Calculated properties

According to HSE, the (001) surface of orthorhombic NbCoGe (niobium cobalt germanide) (Pnma) (t_film = 14.2 Å) (remark: doubtful: it includes the strain energy of another functional's geometry) has a surface energy γ of 3.08 J/m².

At the SCAN+rVV10 level, the (100) surface of Pt8Ge (I4/mmm) (8.3 Å film) (remark: doubtful: it includes the strain energy of another functional's geometry) shows a surface energy γ of 1.89 J/m².

At the GGA-PBEsol level, the (010) surface of orthorhombic YGe2NbO6 (Amm2) (t_film = 9.3 Å) shows a surface energy γ of 0.60 J/m².

According to GGA-PBEsol, the (001) surface of orthorhombic Zr-In-Sn compound ZrInSn (Cmcm) (t_film = 4.2 Å) has a surface energy γ of 1.19 J/m².

According to r2SCAN+rVV10, the (110) surface of cubic Hf-Mn-Ir compound HfMnIr2 (Fm-3m) (t_film = 4.4 Å) has a surface energy γ of 2.38 J/m².

According to HSE, the (110) surface of CaPb (P4/mmm) (15.1 Å film) (remark: doubtful: it includes the strain energy of another functional's geometry) has a surface energy γ of 0.49 J/m².

According to DFT-LDA, the (110) surface of chalcopyrite BeGeAs2 (t_film = 3.8 Å) (remark: doubtful: it includes the strain energy of another functional's geometry) has a surface energy γ of 0.94 J/m².

According to r²SCAN, the (001) surface of orthorhombic manganese(II) titanate (Pnma) (t_film = 10.2 Å) (remark: not the ground state) has a surface energy γ of 1.11 J/m².

According to GGA-PBEsol, the (100) surface of tetragonal Ba-Mg-Pt-Au compound BaMg2PtAu (I4mm) (t_film = 6.6 Å) has a surface energy γ of 0.88 J/m².

According to MACE-MPA-0 (machine-learned potential), the (100) surface of tetragonal MgAc2O4 (magnesium actinium oxide) (I4/mmm) (t_film = 9.8 Å) has a surface energy γ of 1.04 J/m².

According to PET-MAD-S 1.6 (machine-learned potential), the (010) surface of Ga2AlP3 (Cc) (17.3 Å film) has a surface energy γ of 0.95 J/m².

At the HISS level, the (11-20) surface of rhombohedral Rb3Na2AuSb2 (rubidium sodium gold antimonide) (R-3m) (t_film = 11.5 Å) (remark: doubtful: it includes the strain energy of another functional's geometry) shows a surface energy γ of 0.32 J/m².

At the optPBE-vdW level, the (001) surface of VCoSi (Pnma) (13.5 Å film) (remark: doubtful: it includes the strain energy of another functional's geometry) shows a surface energy γ of 3.01 J/m².

According to PET-OMAD-S (machine-learned potential), the (10-10) surface of trigonal Ba-Rh compound Ba2Rh (P-3m1) (t_film = 15.4 Å) has a surface energy γ of 0.37 J/m².

At the r²SCAN level, the (001) surface of tetragonal ZrCo4P2 (zirconium cobalt phosphide) (P4_2/mnm) (t_film = 5.2 Å) (remark: doubtful) shows a surface energy γ of 2.32 J/m².

At the rev-vdW-DF2 level, the (110) surface of cubic Ag-Au-Pd-Sn compound AgAuPdSn (F-43m) (t_film = 18.4 Å) (remark: doubtful: it includes the strain energy of another functional's geometry) shows a surface energy γ of 0.87 J/m².

According to optB88-vdW, the (110) surface of tetragonal Mg-Zr-Ag compound MgZrAg (P4/nmm) (t_film = 11.6 Å) (remark: doubtful: it includes the strain energy of another functional's geometry) has a surface energy γ of 1.46 J/m².

According to GGA-PBEsol, the (110) surface of cubic Ti-Ta-Mo-Rh compound TiTaMoRh (F-43m) (t_film = 8.8 Å) has a surface energy γ of 2.76 J/m².

At the r²SCAN level, the (100) surface of LaIrPdGa2 (P4/nmm) (4.3 Å film) shows a surface energy γ of 1.10 J/m².

At the r²SCAN level, the (110) surface of tetragonal Cr-Ni compound CrNi5 (P4/mmm) (t_film = 8.6 Å) (remark: doubtful: the cells may be in different spin or electronic states, so their differences needn't come from the stated change) shows a surface energy γ of 2.45 J/m².

At the DFT-LDA level, the (110) surface of monoclinic CdSbO2Cl (P2_1/m) (t_film = 6.6 Å) (remark: doubtful: it includes the strain energy of another functional's geometry) shows a surface energy γ of 0.56 J/m².

According to HSE, the (11-20) surface of trigonal Mg-La-Al compound MgLa3Al2 (P-3m1) (t_film = 8.0 Å) (remark: doubtful: it includes the strain energy of another functional's geometry) has a surface energy γ of 0.96 J/m².

According to mBEEF, the (11-20) surface of hexagonal AuCuGa2O4 (gold copper gallium oxide) (P-6m2) (t_film = 7.5 Å) (remark: doubtful: it includes the strain energy of another functional's geometry) has a surface energy γ of 0.96 J/m².

According to r²SCAN, the (001) surface of cubic BaPdGe (barium palladium germanide) (P2_13) (t_film = 6.7 Å) has a surface energy γ of 0.88 J/m².

According to PET-OMAD-S (machine-learned potential), the (110) surface of tetragonal In2PAs (P4/mmm) (t_film = 8.3 Å) has a surface energy γ of 0.43 J/m².

According to HSE, the (100) surface of monoclinic Sr-Au-Cu compound Sr2AuCu (P2_1/m) (t_film = 11.5 Å) (remark: doubtful: it includes the strain energy of another functional's geometry) has a surface energy γ of 0.50 J/m².

At the HSE level, the (101) surface of tetragonal Ti-Mo-Ga compound TiMo2Ga2 (P4/mbm) (t_film = 9.1 Å) (remark: doubtful: it includes the strain energy of another functional's geometry) shows a surface energy γ of 2.48 J/m².

At the HISS level, the (100) surface of monoclinic PtTe5 (platinum telluride) (P2/m) (t_film = 15.3 Å) (remark: doubtful: it includes the strain energy of another functional's geometry) shows a surface energy γ of 0.28 J/m².

At the HSEsol level, the (001) surface of cubic SrIrSi (strontium iridium silicide) (P2_13) (t_film = 12.9 Å) (remark: doubtful: it includes the strain energy of another functional's geometry) shows a surface energy γ of 1.02 J/m².

At the DFT-LDA level, the (11-20) surface of rhombohedral Sr2NiGe (strontium nickel germanide) (R3m) (t_film = 10.5 Å) (remark: doubtful: it includes the strain energy of another functional's geometry) shows a surface energy γ of 0.77 J/m².

According to vdW-DF2, the (110) surface of tetragonal La5CS4 (I4/m) (t_film = 19.3 Å) (remark: doubtful: it includes the strain energy of another functional's geometry) has a surface energy γ of 0.81 J/m².

At the GGA-PBEsol level, the (110) surface of tetragonal Hf-V-Pt compound Hf2VPt (P4/mmm) (t_film = 4.6 Å) shows a surface energy γ of 1.92 J/m².